Computed values

cubic ruthenium aluminum silicide Ru$_2$AlSi (Fm$\bar{3}$m, #225); r2SCAN; calculated density 8.45 g/cm^3; ΔE vs. competing phases 9 meV per atom; crystal binding energy relative to isolated atoms 5.97 eV atom⁻¹; DOS at E$_F$ 0.40 per eV per atom